Calculated properties

When Al (Fm-3m) is measured, the work function is 4.28 eV (clean metal electrode). r2SCAN predicts that the (0001) surface of hcp Al [P63/mmc] has a work function Φ of 4.0 eV.
r2SCAN predicts that Cs2YReN4 [P21/m] has an E_form of -0.9 eV/atom.
r2SCAN predicts that Ti₂CoCuSn₂ [P4̄m2] (temperature: 300) has a lattice contribution to the thermal conductivity at room temperature, maximized over direction (Boltzmann equation, r2SCAN functional) of 12.93 W/m·K, a direction-averaged phonon thermal conductivity of the isotopically pure crystal at room temperature from the Boltzmann transport equation with r2SCAN of 12.42 W/m·K, a proportion of heat-carrying phonon scattering due to four-phonon interactions in an r2SCAN BTE calculation at room temperature of 3.0 %, a thermal-conductivity-weighted median phonon mean free path at room temperature from r2SCAN BTE calculations of 75.8 nm, a κL along a at room temperature (BTE, r2SCAN) of 12.93 W/m·K and a phonon thermal conductivity along b at room temperature from r²SCAN Boltzmann transport calculations of 12.93 W/m·K.
r²SCAN+rVV10 gives NbV₂ [Fd3̄m] an ωp,a of 3.27 eV, an ωp,b of 3.27 eV, a plasma frequency for light polarized along c of 3.27 eV and a ħω_p (largest principal component) of 3.27 eV.
r2SCAN gives V₅Si₃ [I4/mcm] a hardening of the highest Raman-active phonon for 1% linear compression of 20.5 1/cm.
r²SCAN+U gives BaMoO₂F [P4/mmm] a V/N of 15 Å³ per atom.
r2SCAN gives the (121) La₂Pd₃Si₅ surface [Ibam] a work function Φ of 3.0 eV.
r2SCAN predicts that Li₃Pt₄Ge [Im3̄m] has a magnetization M of 0.0 μB per atom.
r²SCAN, from the optical spectrum predicts that VRuRh₆Ir [Fmm2] has a free-carrier plasma energy of 4.95 eV.
Boltzmann equation in r²SCAN predicts that Sc₂IrO₆ [P4₂/mnm] (remark: without scattering by spins) has a lattice thermal conductivity anisotropy ratio κ_max/κ_min at room temperature (BTE, r2SCAN) of 1.06, a lowest directional κL at room temperature (r2SCAN, phonon BTE) of 13.27 W/m·K and a r2SCAN direction-averaged lattice thermal conductivity κL at room temperature of 13.55 W/m·K.
r2SCAN predicts that ZnGeTeO₆ [P312] has a theoretical density of 6.19 g/cm3, a decomposition energy ΔEd (compound minus competing phases) of 5 meV/atom and a cohesive energy per atom of 4.16 eV/atom.
r²SCAN, from the Fermi surface predicts that Hf3Ti [P63/mmc] has an average plasma frequency of 3.74 eV.
r²SCAN+rVV10 gives In₂SbTe [P4/mmm] a V/N of 29 Å³ per atom.
r2SCAN gives NaSiB₃ [Pnma] an E_form of 0.0 eV/atom.
r²SCAN+rVV10 gives KZn₂Bi₂ [I4/mmm] an E_form of -0.2 eV/atom.
r²SCAN+U gives Fe5O8 [Cc] a maximum local magnetic moment of 3.90 μB, a magnetization of 0.00 T and a FM stabilisation energy against the most favourable competing order of -166 meV per magnetic atom.
r2SCAN gives Cu₂BeSiSe₄ [I4̄] a bulk modulus B of 76 GPa.
HSE06 predicts that Zn₂HfTiN₄ [Pc] has a largest principal value of the lattice thermal conductivity tensor at room temperature (HSE06, phonon BTE) of 5.84 W/m·K.
r2SCAN gives Ti₅B₄C₃ [P3̄m1] a theoretical density of 4.72 g/cm3, a decomposition energy ΔEd (compound minus competing phases) of 13 meV/atom, a cohesive energy per atom of 6.95 eV/atom and a total density of states (TDOS) at EF of 0.14 per eV per atom.
r2SCAN predicts that Tl₂La₄Ag₄Te₉ [C2/m] has a G of 16 GPa and a Young's modulus E of 42 GPa.
r2SCAN gives zircon-type ZrSiO₄ a lattice contribution to the thermal conductivity at room temperature, maximized over direction (Boltzmann equation, r2SCAN functional) of 24.16 W/m·K and a κ_lat/α_linear (r2SCAN, 300 K) of 7.54 MW/m.
r2SCAN predicts that the (100) HfZnGa₂ surface [P4/mmm] has a surface formation energy of 1.4 J m-2.
r²SCAN+rVV10 gives HfAs₂Se₂ [R3̄m] a bulk modulus B of 31 GPa.
r2SCAN gives YCrS₃ [Pnma] an E_form of -1.7 eV/atom.